DFT results

According to r2SCAN+rVV10, the band of the Si-O stretch of OH bonded to Si (mixed with the bend of OH bonded to Si; motion of the slab's own bonds; the lower in wavenumber of 2 such; one mode per cell) at the reacting site before the step O-MoCl4* + SiH4 → O-MoHCl3* + SiH3Cl (earlier: MoCl5 binds at O-H and loses Cl as HCl) on α-cristobalite SiO2(101) with 4.9 single silanols per nm² (1.6 nm² cell) (remark: not checked against measurements) has an out-of-plane IR intensity per cell of 18 km/mol.